| formula | symmetry | functional | superconducting Tc (mu* = 0.10) [K] | superconducting Tc (mu* = 0.16) [K] |
|---|---|---|---|---|
| LaCuAl3 | I4mm | DFT-r2SCAN | 0.00 | 0.00 |
| orthorhombic Sn2RhCa | Cmcm, #63 | DFT-r2SCAN | 0.00 | 0.00 |
| tetragonal Pd7ScSr2P3 | I-4m2, #119 | DFT-r2SCAN | 0.00 | 0.00 |
| tetragonal Ga4Ba | I4/mmm, #139 | DFT-r2SCAN | 0.75 | 0.13 |
| monoclinic Sc3Se2S2 | C2/m, #12 | DFT-r2SCAN | 0.00 | 0.00 |
| L21 InAu2Y | - | PBEsol + spin-orbit coupling | 2.6 | 1.5 |
| HfAuGa | P-6m2 | PBEsol + spin-orbit coupling | 0.00 | 0.00 |
| tetragonal Pt2YB2C | I4/mmm, #139 | DFT-r2SCAN | 23 | 16 |
| Ni2AuSn4 | R-3m | PBEsol + spin-orbit coupling | 0.00 | 0.00 |
| ThCr2Si2-type Co2ScSi2 | - | DFT-r2SCAN | 0.00 | 0.00 |
| tetragonal Ni6Ca2P5 | I4/mmm, #139 | DFT-r2SCAN | 0.35 | 0.00 |
| orthorhombic Zn2Pd2Ba3 | Immm, #71 | DFT-r2SCAN | 0.89 | 0.25 |
| hexagonal InPt2Y | P63/mmc, #194 | DFT-r2SCAN | 0.78 | 0.16 |
| YPtIn | P-62m | DFT-r2SCAN | 3.8 | 1.8 |
| Sc2AsTe | R-3m | DFT-r2SCAN | 0.00 | 0.00 |
| orthorhombic AlSr2Si3 | Imm2, #44 | DFT-r2SCAN | 2.3 | 0.69 |
| hexagonal Ga2Ni3Ca | P6/mmm, #191 | DFT-r2SCAN | 0.00 | 0.00 |
| hexagonal Rh3YB2 | P6/mmm, #191 | DFT-r2SCAN | 5.3 | 2.9 |
| monoclinic MoAs2 | C2/m, #12 | DFT-r2SCAN | 1.4 | 0.26 |
| orthorhombic GaLa2P | Cmcm, #63 | DFT-r2SCAN | 0.17 | 0.00 |
| TiGa2 | I41/amd | DFT-r2SCAN | 0.00 | 0.00 |
| cubic AlNb6Te | Pm-3, #200 | PBEsol + spin-orbit coupling | 25 | 19 |
| orthorhombic Ru2BaGe2 | Fddd, #70 | DFT-r2SCAN | 0.00 | 0.00 |
| YZnGe | P63/mmc | DFT-r2SCAN | 0.00 | 0.00 |